First-principles data

exchange reaction ZnCl2(g) + Si2H6(g) → ZnHCl(g) + SiH3SiH2Cl(g) | transition-state theory with Eckart tunneling on ωB97M-V//ωB97X-D3(BJ) (remark: not checked against measurements) | log10 of the per-collision reaction probability at 100 °C in the high-pressure limit -17.0 | log10 of the per-collision reaction probability at 200 °C in the high-pressure limit -14.3 | log10 of the per-collision reaction probability at 300 °C in the high-pressure limit -12.5 | log10 of the per-collision reaction probability at 400 °C in the high-pressure limit -11.2
amorphous Si3N4 with 4.3 NH2 and 4.3 NH per 100 Å² of surface, reaction N-H* + MoCl5 → N-MoCl4* + HCl at a full inhibitor layer of pinacolborane (bound by HBpin + H* → BC6H12O2* + H2; 1.7 per nm²), at a gas pressure of 10 Pa, in a 1.16 nm² simulation cell | transition-state theory on HSE06-D3(BJ)//r2SCAN+rVV10 (remark: not checked against measurements; its edge-sharing tetrahedra may be unusually reactive; one patch of a glass that a learned potential made; the slab has a lower form; with estimated vibrations) | log10 of the probability of reaction per gas-surface collision at 400 °C -6.1
clean TiN(100), reaction [C4H9S]* + Ru(EtCp)(dmpd) → dmpd* + [C4H9S]Ru(EtCp) (Ru(EtCp)(dmpd) = (2,4-dimethylpentadienyl)(ethylcyclopentadienyl)ruthenium) at a full inhibitor layer of butanethiol (bound by BuSH → C4H9S* + ½ H2; 5.6 per nm²), less one molecule per cell,, at a gas pressure of 10 Pa, in a 1.78 nm² simulation cell | transition-state theory on r2SCAN+rVV10 (remark: not checked against measurements; from a constrained structure, not a true saddle; the reference layer relaxed to a lower form; with estimated vibrations) | log10 of the probability of reaction per gas-surface collision at 250 °C -55.9
gas-phase reaction HF + Si(NH2)4 → NH3 + SiF(NH2)3, second reactant: a molecular model of an amino group; surface modeled: silicon nitride | transition-state theory with Eckart tunneling on ωB97M-V//ωB97X-D3(BJ) (remark: not checked against measurements; part of the path wasn't followed, so the barrier may be higher; overstated, as the saddle lies below the reactants) | log10 of the per-collision reaction probability at 100 °C in the high-pressure limit -4.5 | log10 of the per-collision reaction probability at 200 °C in the high-pressure limit -4.4 | log10 of the per-collision reaction probability at 300 °C in the high-pressure limit -4.4 | log10 of the per-collision reaction probability at 400 °C in the high-pressure limit -4.3
bare Mo(110) surface, reaction C6H17N2Si* + H2O → SiMe2(NMe2)2 + OH* at a full inhibitor layer of bis(dimethylamino)dimethylsilane (bound by SiMe2(NMe2)2 → SiC6H17N2* + ½ H2; 2.0 per nm²), at a gas pressure of 10 Pa, in a 1.54 nm² simulation cell | transition-state theory on r2SCAN+rVV10 (remark: this method missed its lab check on layers' densities and losses) | log10 of the probability of reaction per gas-surface collision at 250 °C -6.2
gas-phase reaction SiCl(CH3)3 + SiH(OSiH3)3 → Si(CH3)3(Si(OSiH3)3) + HCl, second reactant: a molecular model of a hydride; surface modeled: silica | transition-state theory with Eckart tunneling on ωB97M-V//ωB97X-D3(BJ) (remark: not checked against measurements) | log10 of the per-collision reaction probability at 100 °C in the high-pressure limit -37.7 | log10 of the per-collision reaction probability at 200 °C in the high-pressure limit -30.8 | log10 of the per-collision reaction probability at 300 °C in the high-pressure limit -26.3 | log10 of the per-collision reaction probability at 400 °C in the high-pressure limit -23.1
the gas-phase reaction Si(CH3)3(N(CH3)2) + Si(OH)(CH3)(OSiH3)2 → Si(CH3)(OSiH3)2(OSi(CH3)3) + HN(CH3)2, second reactant: a molecular model of a silanol beside a methyl; surface modeled: a low-k organosilicate | transition-state theory with Eckart tunneling on ωB97M-V//ωB97X-D3(BJ) (remark: not checked against measurements; part of the path wasn't followed, so the barrier may be higher) | log10 of the per-collision reaction probability at 100 °C in the high-pressure limit -12.1 | log10 of the per-collision reaction probability at 200 °C in the high-pressure limit -11.3 | log10 of the per-collision reaction probability at 300 °C in the high-pressure limit -10.8 | log10 of the per-collision reaction probability at 400 °C in the high-pressure limit -10.5
homogeneous gas reaction RuO4 + H2 → RuO2(OH)2 (addition route) | transition-state theory with Eckart tunneling on ωB97M-V//ωB97X-D3(BJ) (remark: not checked against measurements; may be far slower at low pressure) | log10 of the per-collision reaction probability at 100 °C in the high-pressure limit -10.6 | log10 of the per-collision reaction probability at 200 °C in the high-pressure limit -9.0 | log10 of the per-collision reaction probability at 300 °C in the high-pressure limit -8.0 | log10 of the per-collision reaction probability at 400 °C in the high-pressure limit -7.2
the gas-phase addition MoO2Br2 + H2 → MoH(O)(OH)Br2 | transition-state theory with Eckart tunneling on ωB97M-V//ωB97X-D3(BJ) (remark: not checked against measurements; may be far slower at low pressure) | log10 of the per-collision reaction probability at 100 °C in the high-pressure limit -26.6 | log10 of the per-collision reaction probability at 200 °C in the high-pressure limit -22.0 | log10 of the per-collision reaction probability at 300 °C in the high-pressure limit -18.9 | log10 of the per-collision reaction probability at 400 °C in the high-pressure limit -16.6
the gas-phase reaction Hf(MeCp)2(CH3)2 + HOSiH2OSiH2OH → Hf(OSiH2OSiH2OH)(MeCp)(CH3)2 + MeCpH, second reactant: a molecular model of a pair of neighbouring silanols; surface modeled: silica; MeCpH: 1-methylcyclopentadiene | transition-state theory with Eckart tunneling on ωB97M-V//ωB97X-D3(BJ) (remark: not checked against measurements; a proton relay through the neighboring OH wasn't searched, and can be far lower; another of the model's groups binds in the highest saddle, which may lie too low; part of the path wasn't followed, so the barrier may be higher) | log10 of the per-collision reaction probability at 100 °C in the high-pressure limit -14.6 | log10 of the per-collision reaction probability at 200 °C in the high-pressure limit -13.3 | log10 of the per-collision reaction probability at 300 °C in the high-pressure limit -12.3 | log10 of the per-collision reaction probability at 400 °C in the high-pressure limit -11.7
the gas-phase oxidative addition Ir(hfac)(CO) + NH3 → IrH(hfac)(NH2)(CO), hfac: hexafluoroacetylacetonate | transition-state theory with Eckart tunneling on ωB97M-V//ωB97X-D3(BJ) (remark: this method missed its lab check on rates; in ωB97M-V at 300 °C it's limited by collisions, so only an upper bound; overstated, as the saddle lies below the reactants; may be far slower at low pressure; the pair may be trapped as a complex) | log10 of the per-collision reaction probability at 100 °C in the high-pressure limit 0.0 | log10 of the per-collision reaction probability at 200 °C in the high-pressure limit 0.0 | log10 of the per-collision reaction probability at 300 °C in the high-pressure limit 0.0 | log10 of the per-collision reaction probability at 400 °C in the high-pressure limit -0.1
bare Ru(0001) surface, reaction Ru(dmbd)(CO)3 → Ru(dmbd)(CO)2* + CO* (Ru(dmbd)(CO)3 = tricarbonyl(2,3-dimethylbutadiene)ruthenium) at a full inhibitor layer of acetylacetone (enol) (bound by Hacac → C5H7O2* + ½ H2; 2.5 per nm²), less one molecule per cell,, at a gas pressure of 10 Pa, in a 1.57 nm² simulation cell | transition-state theory on rev-vdW-DF2//r2SCAN+rVV10 (remark: not checked against measurements; a higher saddle may lie on the way; an upper limit; the rate leaves out the wait in a deeper state, so may be far too fast; with estimated vibrations) | log10 of the probability of reaction per gas-surface collision at 250 °C 0.0